Calculations on Zr on Al's site in alpha-Al2O3 (space group R-3c) (neutral, 1 unpaired electron, 1e20 defects/cm³) with r2SCAN + T-matrix and Boltzmann transport (remark: this method missed its lab check; leaves out scattering by the defect's spin or reorientation) yield a mean phonon-defect scattering rate from the mass change alone (2 THz) of 0.50 ns⁻¹, a mean phonon-defect scattering rate from the mass change alone (3 THz) of 3.7 ns⁻¹, a mean phonon-defect scattering rate from the mass change alone (4 THz) of 23 ns⁻¹, a mean phonon-defect scattering rate from the mass change alone (6 THz) of 210 ns⁻¹, a mean phonon-defect scattering rate from the mass change alone (8 THz) of 85 ns⁻¹ and a mean phonon-defect scattering rate from the mass change alone (12 THz) of 42 ns⁻¹.
Calculations on Cr on Ga's site in wurtzite GaN (space group P63mc) (neutral, 3 unpaired electrons, 1e20 defects/cm³) with HSE06 (partly with r2SCAN force constants) + T-matrix and Boltzmann transport (remark: the same calculation in r2SCAN missed its lab check; leaves out scattering by the defect's spin or reorientation; from a small supercell, whose images affect the defect strongly; the force constants are rough) yield a mean phonon-defect scattering rate from the mass change alone (1 THz) of 0.0028 ns⁻¹, a mean phonon-defect scattering rate from the mass change alone (1.5 THz) of 0.014 ns⁻¹, a mean phonon-defect scattering rate from the mass change alone (2 THz) of 0.046 ns⁻¹, a mean phonon-defect scattering rate from the mass change alone (3 THz) of 0.26 ns⁻¹, a mean phonon-defect scattering rate from the mass change alone (4 THz) of 1.2 ns⁻¹ and a mean phonon-defect scattering rate from the mass change alone (6 THz) of 9.6 ns⁻¹.
Calculations on Zn-site Pt in Ga1 In1 O4 Zn1 (space group R3m) (ordered model, charge +2, 2 unpaired electrons, no free-carrier scattering, 1e20 defects/cm³) with HSE06 (partly with r2SCAN force constants) + T-matrix and Boltzmann transport (remark: the same calculation in r2SCAN missed its lab check on dopants that give free carriers; leaves out scattering by the defect's spin or reorientation; the real, disordered material conducts heat much less well) yield a mean phonon-defect scattering rate from the mass change alone (1.5 THz) of 4.2 ns⁻¹.
Calculations on C-site Cr in 3C-SiC (charge +2, 2 unpaired electrons, Cr relaxed off the site, like an interstitial beside a vacancy, no free-carrier scattering, 1e20 defects/cm³) with r2SCAN + T-matrix and Boltzmann transport (remark: this method missed its lab check on dopants that give free carriers; leaves out scattering by the defect's spin or reorientation; rough, as a distortion around the defect is nearly unstable; the force constants are rough) yield a mean phonon-defect scattering rate from the mass change alone (2 THz) of 0.15 ns⁻¹, a mean phonon-defect scattering rate from the mass change alone (3 THz) of 0.88 ns⁻¹, a mean phonon-defect scattering rate from the mass change alone (4 THz) of 3.6 ns⁻¹, a mean phonon-defect scattering rate from the mass change alone (6 THz) of 44 ns⁻¹, a mean phonon-defect scattering rate from the mass change alone (8 THz) of 110 ns⁻¹ and a mean phonon-defect scattering rate from the mass change alone (12 THz) of 42 ns⁻¹.